AgFPbSe (space group P4/nmm, #129)
functional: r2SCAN
reciprocal of the direction-averaged inverse hole effective mass: 0.630 mₑ
Hill shear modulus: 23.01 GPa
E_VRH: 61.60 GPa
elastic tensor component C11: 103.3 GPa
elastic tensor component C12: 49.80 GPa

C3H9ISn (space group P21/m, #11)
functional: r2SCAN+D3(BJ)-ATM
remark: doubtful
reciprocal of the direction-averaged inverse hole effective mass: 3.288 mₑ

CCl4 (space group I-42m)
functional: rVV10
reciprocal of the direction-averaged inverse hole effective mass: 1.899 mₑ
median optical transition energy E_med: 10.03 eV

C10H6Te2 (space group P-1, #2)
functional: r2SCAN+D3(BJ)+SOC
reciprocal of the direction-averaged inverse hole effective mass: 2.219 mₑ

In3LaO12Y4 (space group P-1, #2)
functional: PBEsol
remark: doubtful
reciprocal of the direction-averaged inverse hole effective mass: 2.197 mₑ

ordered AgAlS1.5Te0.5 (space group C2, #5), +0.8% uniaxial strain along [001]
functional: PBEsol
reciprocal of the direction-averaged inverse hole effective mass: 0.429 mₑ
elastic strain energy: 0.161 meV/atom
uniaxial stress σ (positive in tension): 0.299 GPa

LuN4O2Ta2Y (space group Fmm2, #42)
functional: mBEEF
reciprocal of the direction-averaged inverse hole effective mass: 0.348 mₑ
median optical transition energy E_med: 4.908 eV

K2NiF4-type O4SnSr2 (space group I4/mmm, #139)
functional: LAK
reciprocal of the direction-averaged inverse hole effective mass: 1.413 mₑ

HgCN2 (space group P21/c)
functional: optB88-vdW
reciprocal of the direction-averaged inverse hole effective mass: 1.091 mₑ

AgBr2FeI2 (space group C2, #5)
functional: HISS
reciprocal of the direction-averaged inverse hole effective mass: 1.516 mₑ
largest local magnetic moment (spin contribution): 4.023 μB

ordered Mg0.75Cd0.25F2 (space group Cmmm, #65), +3% biaxial strain in the (100) plane, other dimensions held
functional: LDA
remark: doubtful
reciprocal of the direction-averaged inverse hole effective mass: 1.595 mₑ

S2Sn (space group R-3m, #166), +1.5% biaxial strain in the (10-10) plane
functional: vdW-DF
remark: doubtful
reciprocal of the direction-averaged inverse hole effective mass: 1.261 mₑ